Simulation summary

bare cubic TaN(100), distorted, surface Ta atom (bonded to 5 N, and to O of the adsorbate; 0.5 Å below the adsorbate-free surface's top heavy atom; one of 2 alike) beside reacted H2O2 (split into 2 × OH (on Ta)), coverage 0.65 per nm² | r²SCAN ΔSCF on r²SCAN+rVV10 geometries (remark: its lab check passed, but had no case like this; the thin slab distorts; the surface is metastable, as it has a lower form; the slab is probably too thin, so it may be 0.4 eV off; its calibration, in a metal, may not carry over; other products may be lower) | BE(Ta 4f7/2) relative to the Fermi edge with single-line experimental calibration 24.20 eV